DFT results

NbO2I [Pnma] by r2SCAN+rVV10 → me*[001] 0.45 mₑ, b-axis electron effective mass 0.87 mₑ, electron effective mass me* along the a direction 3.7 mₑ
HfH2S [R3m] by r2SCAN meta-GGA → electron eff. mass (ab plane) 0.32 mₑ, me*[001] 2.2 mₑ
C11H9NO2Se [P-1] by r2SCAN+rVV10 → me* at 21° from [1−10] 6.2 mₑ, me* at 16° from [1−11] 7.7 mₑ, me* at 6° from [110] 14 mₑ
rubidium americium oxide (Rb5AmO4) [Pmmn] by r2SCAN+rVV10 → b-axis electron effective mass 0.57 mₑ, electron effective mass me* along the a direction 0.61 mₑ, me*[001] 0.67 mₑ
KVOF3 [C2/m] by r2SCAN+U → b-axis electron effective mass 5.3 mₑ
actinium niobium chloride (AcNb6Cl18) [R-3] by r2SCAN+rVV10 → electron eff. mass (ab plane) 40 mₑ, me*[001] 37 mₑ
Ca3AsP [P21/c] by r2SCAN+rVV10 → conduction-band effective mass 13° off the bc-plane normal 0.54 mₑ, electron effective mass at 13° from the c axis 0.57 mₑ, b-axis electron effective mass 1.6 mₑ
thallium uranium sulfide (Tl2US4) [Pbam] by r2SCAN+rVV10 → me*[001] 1.2 mₑ, electron effective mass me* along the a direction 32 mₑ
manganese niobate [C2/m] by r2SCAN+U → b-axis electron effective mass 0.85 mₑ, electron effective mass m* parallel to the reciprocal axis a* 4.4 mₑ, me*[001] 20 mₑ
C11H17N3O3 [Pc] by r2SCAN+rVV10 → electron effective mass me* along the a direction 2.8 mₑ, electron effective mass perpendicular to the ab plane 33 mₑ
rubidium uranium neptunium sulfide (Rb2UNp2S6) [C2/m] by r2SCAN+rVV10 → electron effective mass me* along the a direction 1.4 mₑ, b-axis electron effective mass 2.1 mₑ
cesium yttrium plutonium sulfide (Cs2Y2PuS6) [C2/m] by r2SCAN+rVV10 → electron effective mass me* along the a direction 24 mₑ
Ba4YMo3O12 [Immm] by r2SCAN+U → electron effective mass me* along the a direction 0.80 mₑ
MgC2O4 [P21/c] by r2SCAN meta-GGA → electron effective mass at 5° from the c axis 1.4 mₑ, b-axis electron effective mass 2.9 mₑ, conduction-band effective mass 5° off the bc-plane normal 15 mₑ
Cs2PtBrCl5 [I4mm] by r2SCAN+rVV10 → electron eff. mass (ab plane) 0.93 mₑ, me*[001] 0.62 mₑ
francium beryllium hydride (Fr3BeH5) [I4/mcm] by r2SCAN meta-GGA → electron eff. mass (ab plane) 0.83 mₑ, me*[001] 0.64 mₑ
MoOCl4 [P-1] by r2SCAN+rVV10 → electron effective mass me* (19° off the b-axis) 3.7 mₑ, conduction-band effective mass 21° off the bc-plane normal 13 mₑ, electron m* at 6° relative to the a–b plane normal 34 mₑ
Rb2UGeTe4 [P2/m] by r2SCAN+rVV10 → b-axis electron effective mass 2.8 mₑ, me* at 2° from [10−1] 10 mₑ
BaCuFeCmO5 [P4mm] by r2SCAN+U → electron eff. mass (ab plane) 0.72 mₑ
potassium scandium hafnium selenide (K2Sc2HfSe6) [C2/m] by r2SCAN+rVV10 → b-axis electron effective mass 0.51 mₑ, me* (2° from [100]) 0.58 mₑ, electron m* at 2° relative to the a–b plane normal 1.8 mₑ
rubidium magnesium hydride (Rb4MgH6) [P4/mnc] by r2SCAN meta-GGA → electron eff. mass (ab plane) 0.54 mₑ, me*[001] 0.49 mₑ
Na2PbGeBr6 [R3] by r2SCAN+rVV10 → electron eff. mass (ab plane) 0.88 mₑ, me*[001] 0.66 mₑ
ordered Na0.5Li0.5YTe2 [P2/m] by r2SCAN+rVV10 → me* (4° from [100]) 0.41 mₑ, b-axis electron effective mass 0.42 mₑ, electron m* at 4° relative to the a–b plane normal 0.59 mₑ
lithium copper scandium oxide (Li2CuScO4) [I-4m2] by r2SCAN meta-GGA → electron eff. mass (ab plane) 0.44 mₑ